{"compound": "PtTi2Te4", "space_group": "Cm", "method": "r2SCAN+rVV10", "largest atomic moment [μB]": 0.55, "magnetisation [T]": 0.00, "size of the spin polarisation at Fermi level [%]": 0.00, "lead of parallel spins over the best other order [meV per magnetic atom]": -7}